[r2SCAN+rVV10] CsI2Br in Cmc21: total magnetic moment per atom = 0.0 Bohr magnetons per atom
[r2SCAN] BaSeS3 in R3m: ρ_calc = 3.83 g/cm³, energy relative to the most stable decomposition products = 62 meV atom⁻¹, atomization energy per atom = 3.65 eV atom⁻¹
[PBEsol] SrPd2In2 in #129: average volume per atom = 23 Å^3/atom
[r2SCAN+rVV10] Cs2HfP2 in #72: average volume per atom = 37 Å^3/atom